Calculated properties

orthorhombic ZrTa3Ge2 [Fmm2, #42]
functional: WC
remark: doubtful: it includes the strain energy of another functional's geometry
formation enthalpy: -0.43 eV per atom

triclinic OsSi4Sb4 [P1, #1]
functional: vdW-DF2
formation enthalpy: 0.17 eV per atom